Crystal & Symmetry & System & Functional & Remark & Result \\
\hline
trigonal TaPt₂S₃Se₃ & P3m1, trigonal & neutral Ta-site vacancy (VTa), 36-atom cell, μ_i = μ_i(pure element) & r2SCAN+rVV10 & - & defect formation enthalpy ΔH_f 3.5 eV \\
rhombohedral Cu₆Zn (101̄1) & R3̄, rhombohedral & 8.5 Å thick & GGA-PBEsol & - & average DOS within approximately ±0.2 eV of the Fermi level 0.344 states/eV per atom \\
tetragonal WMo₉ (110) & P4/mmm, tetragonal & 6.6 Å thick & r2SCAN meta-GGA & doubtful & average DOS within approximately ±0.2 eV of the Fermi level 0.757 states/eV per atom \\
orthorhombic Cs₂Fe₄Sb₃P & Amm2, orthorhombic & - & WC & - & average DOS within approximately ±0.4 eV of the Fermi level 0.785 states/eV per atom; degree of spin polarisation around E_F -48.32 %; largest single-site spin moment (m_max) 1.036 μB \\
WIr & - & thin (110)-oriented layer, roughly 8 Å in thickness, a {100} face of the cubic parent, outermost iridium substituted with nickel & r2SCAN meta-GGA & - & average DOS within approximately ±0.2 eV of the Fermi level 0.672 states/eV per atom \\
tetragonal InGa₂AlSb₄ & I4̄2m, tetragonal & neutral In-on-Al antisite defect (InAl), 32-atom simulation cell & r2SCAN meta-GGA & - & average outward relaxation of the first-neighbor shell around the defect 0.117 Å; maximum displacement of a host atom from its unrelaxed position 0.117 Å \\
rhombohedral Nb₃WVC₅ & R3m, rhombohedral & - & r2SCAN+SOC & - & average DOS within approximately ±0.4 eV of the Fermi level 0.449 states/eV per atom \\
tetragonal IrCoAl₂ (110) & P4/mmm, tetragonal & 8.3 Å thick & r2SCAN meta-GGA & - & average nearest-neighbour interatomic distance 2.482 Å; film thickness (nucleus to nucleus) 6.521 Å; shortest interatomic contact 2.412 Å \\
orthorhombic Ag₅Au₃Al₆ & Amm2, orthorhombic & - & GGA-PBEsol & - & mean atomic volume 16 Å^3/atom \\
tetragonal AgF₂ (101) & I4/mcm, tetragonal & 11.1 Å thick & DFT-LDA & doubtful: it includes the strain energy of another functional's geometry & γ_surf 0.5 J m-2 \\
monoclinic Ta₄MoRuC₂N₄ & Cm, monoclinic & - & vdW-DF & - & average DOS within approximately ±0.4 eV of the Fermi level 0.445 states/eV per atom; E_mix (ref. Ta₂MoCN₂ and Ta₂RuCN₂, both Pm) 14.07 meV per atom \\
trigonal PbRu₂O₆ (112̄0) & P3̄1m, trigonal & 10.5 Å thick & r2SCAN+rVV10 & - & γ_surf 0.9 J m-2 \\
cubic Ta₃Mo & Fm3̄m, cubic & neutral Ta-on-Mo antisite defect (TaMo), 32-atom simulation cell & OFR2 & - & average DOS within approximately ±0.4 eV of the Fermi level 1.110 states/eV per atom \\
Nb2AuC & R-3m & Cd substituting for Au, 1 in 7 & r2SCAN+D3(BJ)-ATM & - & average DOS within approximately ±0.4 eV of the Fermi level 0.510 states/eV per atom \\
tetragonal AgH₄WNS₄ & I4̄, tetragonal & - & r2SCAN+D3(BJ) & - & optical absorption threshold at 10 per micron 2.177 eV; reflectance R at λ = 589 nm 30.08 %; index of refraction at 589 nm 3.416; extinction coefficient at 589 nm 0.206; index of refraction at 193 nm 1.831; extinction coefficient at 193 nm 1.141 \\
orthorhombic RuB₂ (110) & - & 7.3 Å thick & MS0 & - & workfunction 5.3 eV \\
rock-salt RuH (001) & - & 11.9 Å thick & HSE06 hybrid DFT & - & calculated bandgap energy 0.0 eV \\
Rb2TiCl4Br2 & I4/mmm & (100) surface, 3.6 Å film & DFT-LDA & - & ionization potential 6.5 eV \\
trigonal WMoS₂Se₂ & P3m1, trigonal & Sb substitutional on Se (SbSe) (next to 3 Mo), 1 out of 8 & OFR2 & doubtful: it includes the strain energy of another functional's geometry & substitution energy 2.1 eV \\
rhombohedral Cr₃GaN & R3̄m, rhombohedral & Hg substitutional on Ga (HgGa), 1 out of 7 & HSE06 hybrid DFT & - & substitution energy 1.5 eV \\
monoclinic Ti₆C₃S₂ & C2/m, monoclinic & - & GGA-PBEsol & - & average DOS within approximately ±0.4 eV of the Fermi level 0.500 states/eV per atom; frequency of the highest optical mode at Γ in the computed cell 658.6 1/cm \\
monoclinic MgZn₃La₄Sn₄ & C2/m, monoclinic & - & PET-OMat-S (machine-learned potential) & - & isotropic aggregate V_S 2.154 km s⁻¹; Debye temperature (elastic) 237.0 K \\
cubic Ba₂CaRuO₆ & Fm3̄m, cubic & - & GGA-PBEsol & not the ground state & ΔH_f -2.3 eV/atom \\
RbSrSb & P4/nmm & (100) surface, 8.4 Å film & HSEsol & - & calculated lowest direct bandgap 1.126 eV \\
trigonal W₂MoSiC₄ & P3m1, trigonal & neutral C-site vacancy (VC) (next to 1 Mo and 3 Si), 32-atom cell, μ_i = μ_i(pure element) & MACE-MPA-0 (machine-learned potential) & - & defect formation enthalpy ΔH_f 1.3 eV \\
InGaAl2N4 & Pm & neutral Al vacancy (site 3 of 4), 32-atom cell & r2SCAN meta-GGA & doubtful: the cell, or its vacuum, may be too small for this result & average outward relaxation of the first-neighbor shell around the defect 0.458 Å; maximum displacement of a host atom from its unrelaxed position 0.863 Å \\
Hf4V3Fe3W2 & R-3m & - & MACE-MPA-0 (machine-learned potential) & - & polycrystalline shear modulus in the Voigt-Reuss-Hill approximation 62.35 GPa; aggregate Young's modulus Y (VRH) 166.6 GPa; C11 255.4 GPa; C12 112.0 GPa; C13 130.8 GPa; C33 270.2 GPa \\
hexagonal Ca₂Pd₆Ge₃ (101̄0) & P6̄2m, hexagonal & 12.6 Å thick & r2SCAN+SOC & - & average DOS within approximately ±0.2 eV of the Fermi level 0.435 states/eV per atom \\
rhombohedral Ba₂SrV₂O₈ & R3̄m, rhombohedral & - & r2SCAN meta-GGA & - & mean atomic volume 15 Å^3/atom \\
monoclinic RuSbAs & P2₁/c, monoclinic & - & TM & doubtful: the gap is so narrow that the bands may be inverted & conduction-band effective mass 0.74 m0 \\
tetragonal Y₅Bi₄Se (110) & I4/m, tetragonal & 6.9 Å thick & HSE06 hybrid DFT & - & calculated bandgap energy 0.0 eV \\
ScCoRhSn & Pmmm & - & r2SCAN meta-GGA & - & average DOS within approximately ±0.4 eV of the Fermi level 0.314 states/eV per atom; degree of spin polarisation around E_F 24.53 %; polycrystalline shear modulus in the Voigt-Reuss-Hill approximation 67.91 GPa; aggregate Young's modulus Y (VRH) 176.3 GPa; largest single-site spin moment (m_max) 1.327 μB; E_mix (ref. ScCo₂Sn and ScRh₂Sn, both P4/mmm) -4.202 meV per atom \\